Computed values

Cd4SnTe5 (cadmium tin telluride) in R-3m by PET-OMat-S (machine-learned potential) -> lowest zone-center optical phonon frequency (negative if imaginary) -34.68 1/cm